| Compound | Space group | Case | Theory | D(E) averaged from about 0.2 eV below to about 0.2 eV above EF [states/eV per atom] | Average in-plane stress (tensile positive) [GPa] |
|---|---|---|---|---|---|
| InNb3 | Pm-3n, #223 | -0.5% biaxial strain in the (110) plane | LDA | 1.500 | 0.007 |